DFT results

[GGA-PBEsol] In3Na5O4 [C2/m]: density = 4.207 g/cm³, mean distance to the nearest neighbour = 2.319 Å, lattice constant a = 11.63 Å, lattice constant b = 6.402 Å, lattice constant c = 6.458 Å, β of the conventional cell = 120.8 °
[PBE+D3(BJ)] AlBP2 [P3m1]: density = 2.955 g/cm³, mean distance to the nearest neighbour = 2.116 Å, lattice constant a = 3.264 Å, lattice constant c = 18.22 Å, mean distance from the P site to its 3 nearest neighbours = 2.173 Å
[GGA-PBEsol] Cu3Au3Sn2 [Amm2]: density = 12.79 g/cm³, mean distance to the nearest neighbour = 2.656 Å, lattice constant a = 4.338 Å, lattice constant b = 6.050 Å, lattice constant c = 10.09 Å, mean distance from the Cu site to its first shell of neighbours = 2.718 Å
[GGA-PBE] Mg2TeS [P-4m2]: density = 3.061 g/cm³, mean distance to the nearest neighbour = 2.582 Å, lattice constant a = 4.323 Å, lattice constant c = 6.047 Å, mean distance from the Mg site to its 4 nearest neighbours = 2.644 Å